With WC+SOC, we obtain for NbRu5Al4 in P4/mmm, No. 123 (P = 6 GPa) a DOS near EF (about ±0.2 eV) of 0.611 states/eV per atom.

Calculations on magnesium metagermanate ilmenite (under uniaxial strain of +1% in the [0001] direction) with rigid-ion Morse (force field) yield a strain-induced change in total energy of 0.839 meV per atom and a uniaxial normal stress (compression negative) of 2.683 GPa.

Calculations on MnFe5Pd2 in Pmmm, No. 47 with DFT (r2SCAN) yield a first-shell Fe bond distance (max.) of 3.235 Å.

Calculations on P4SeO7 in P-1, No. 2 with Hartree-Fock yield a theoretical lowest direct bandgap of 11.50 eV.

Calculations on stannite-type copper cadmium tin sulfide with SCAN0 yield a theoretical bandgap of 2.0 eV. As measured, it has a band gap of 1.24 eV (stannite, 300 K, direct, average or recommended value).

Calculations on RbPbBi in P63mc with DFT (r2SCAN) yield a ΔEf of -0.4 eV per atom.

With rVV10, we obtain for CClN in I4mm, No. 107 a frequency of the lowest Γ-point optical mode (negative values denote imaginary frequencies) of 130.1 cm^-1.

Calculations on La2PO2 in I4/mmm, No. 139 with PET-OMat-S (machine-learned potential) (remark: without LO-TO splitting) yield an ω_max(Γ) of 459 cm^-1.

Calculations on BaAgCl6 in C2/m, No. 12 with hybrid DFT (HSE06) (remark: doubtful: it includes the strain energy of another functional's geometry) yield a ΔEf of -0.9 eV per atom.

Calculations on SrMgAg5 in I-4m2, No. 119 (biaxial ε∥ = -0.5%, (001) plane) with DFT (r2SCAN) yield an atomic volume of 21 A^3/atom.

With DFT (PBEsol), we obtain for YAg7O12 in Im-3, No. 204 an atomic volume of 12 A^3/atom.

With DFT (r2SCAN), we obtain for Cd2SnZn2Te5 in P1, No. 1 (ordered, space group Cm, 37% unlike pairs) (remark: doubtful) a total-energy difference E − E(ordered Imm2) of -9.182 meV per atom.

With hybrid DFT (HSE06), we obtain for MgCd2HgS4 in P3m1, No. 156 (in the MgCd2HgSe4 lattice) an elastic modulus C33 of 64.38 GPa, an elastic modulus C44 of 18.24 GPa, a ν_VRH of 0.233, a polycrystalline longitudinal sound velocity of 3.722 km s⁻¹, a transverse acoustic velocity vT in polycrystalline form of 2.196 km s⁻¹ and a Debye temperature ΘD from the average sound velocity of 237.2 K.

With hybrid DFT (HSE06), we obtain for Sc2TiCu in P4/mmm, No. 123 (under uniaxial strain of -1.5% in the [001] direction) a DOS near EF (about ±0.2 eV) of 0.811 states/eV per atom and a mean Fermi velocity ⟨vF⟩ of 3.204 10⁵ m/s.

Calculations on TiAsS4 in P2/m, No. 10 with r2SCAN+D3(BJ) yield a theoretical bandgap of 0.0 eV.

Calculations on tetraphosphorus nonasulfide in P2_1/c, No. 14 (under uniaxial strain of +2% in the [100] direction) with r2SCAN+D4 yield a theoretical bandgap of 2.9 eV.

With LAK, we obtain for CdSnS in P3m1 (-1.2% biaxial strain in the (0001) plane) a theoretical bandgap of 0.0 eV.

Calculations on Pb4HgSTe4 in I4mm, No. 107 with PET-OMat-S (machine-learned potential) (remark: without LO-TO splitting) yield an ω_max(Γ) of 185 cm^-1.

With DFT (PBEsol), we obtain for K2CuCl3 in I4/mmm a theoretical lowest direct bandgap of 2.146 eV.

With DFT (r2SCAN), we obtain for WMoO5 in Amm2, No. 38 (P = 2 GPa) a theoretical bandgap of 0.0 eV.

Calculations on wurtzite gallium arsenide in P6_3mc, No. 186 (+3% biaxial strain in (11-20), no Poisson relaxation) with PET-OMAD-S (machine-learned potential) yield a strain-induced change in total energy of 18.80 meV per atom and a mean biaxial stress (tension positive) of 4.097 GPa.

With vdW-DF-cx, we obtain for CdAlSbSe in R3m, No. 160 a Voigt–Reuss–Hill shear modulus of 21.05 GPa, a polycrystalline Young's modulus (Hill) of 55.54 GPa, an elastic modulus C11 of 83.50 GPa, an elastic modulus C12 of 35.95 GPa and an elastic modulus C13 of 32.05 GPa.

Calculations on AgNi3In in P-1 with DFT (r2SCAN) yield a spin polarisation of the electronic states near the Fermi level of -37.59 % and a maximum spin magnetic moment on a single atom of 0.490 μB.

With DFT (r2SCAN), we obtain for Y2Au6Al in C2/m, No. 12 an atomic volume of 20 A^3/atom.

With DFT (r2SCAN), we obtain for MnSeTe in P3m1, No. 156 a DOS near EF (about ±0.2 eV) of 0.359 states/eV per atom, a mean Fermi velocity ⟨vF⟩ of 5.150 10⁵ m/s, a spin polarisation of the electronic states near the Fermi level of 64.06 % and a maximum spin magnetic moment on a single atom of 3.598 μB.

Calculations on Sr2CuF6 in Cmce, No. 64 (under uniaxial strain of -0.5% in the [100] direction) with DFT (r2SCAN) yield a total magnetic moment per atom of 0.1 Bohr magnetons per atom.

With DFT (r2SCAN), we obtain for Pt5Ag3 in Amm2, No. 38 (biaxial ε∥ = -1%, (001) plane) a lattice parameter along the a axis of 2.747 Å, a lattice parameter b of 15.98 Å, a c-axis lattice parameter of 5.740 Å, a density of 17.12 g/cm³, an average nearest-neighbour interatomic distance of 2.742 Å and a minimum first-shell coordination distance d_min of Ag of 2.747 Å.

With DFT (r2SCAN), we obtain for ScZr4TiGe4 in P4/m, No. 83 (in the ScZr4TiSi4 lattice) a K0 of 149 GPa.

With DFT (r2SCAN), we obtain for Ge4SPoTe2 in Fmm2, No. 42 (biaxial ε∥ = +2.4%, (001) plane) a strain-induced change in total energy of 7.207 meV per atom and a mean biaxial stress (tension positive) of 1.746 GPa.

Calculations on KTlIn2Cl4 in P2/m, No. 10 with DFT (r2SCAN) yield a theoretical bandgap of 2.3 eV.

Calculations on MgAgZn2Se4 in P1, No. 1 with SevenNet-l3i5 (machine-learned potential) yield an atomic volume of 25 A^3/atom.

With DFT (PBEsol), we obtain for Fe5GaPb2 in I4/mmm, No. 139 a total magnetic moment per atom of 1.5 Bohr magnetons per atom.